DFT results

ZrAl₂BaO₆ in #155 (using the BaAl₂TiO₆ cell parameters) was studied in SCAN, where its calculated band gap equals 3.4 eV.

C₉H₈BrNO₂ in #2 (at 6 GPa) was studied in r2SCANh, where its calculated band gap equals 2.2 eV.

A freestanding sheet of indium monoselenide (InSe) was studied in HSE06@PBE, where its calculated band gap equals 2.2 eV.

Ga₃FeMn₂ in #123 was studied in PBEsol+DMFT, where its calculated band gap equals 0.0 eV.

Ca2AlNbO6 in Fm-3m was studied in DSH, where its calculated band gap equals 5.7 eV.

Within BLYP, ScAgSn2Se4 in P1 is found to have a calculated band gap of 0.6 eV.

Sn₄HfS₇Se₃ in #156 was studied in hybrid DFT (HSE06), where its calculated band gap equals 1.4 eV.

Within hybrid DFT (HSE06), BaRh3Pb2 in P6/mmm (on the lattice of BaRh3Sn2) is found to have a calculated band gap of 0.0 eV.